DFT results

A freestanding sheet of In2Ga2SSe3 (+1.2% in-plane biaxial strain) was studied in PW91 (remark: doubtful), where its ionization energy equals 6.09 eV.
Within r²SCAN, zinc-blende tin carbide is found to have a mean electron mass of 0.09 m_e.
Within PBE, Cd5Se2Te3 (space group No. 119) (under 2 GPa pressure) is found to have a mean electron mass of 0.06 m_e.
Within r²SCAN, PbGePAs (space group No. 160) (remark: doubtful: it includes the strain energy of another functional's geometry) is found to have an energy of formation of 0.16 eV/atom.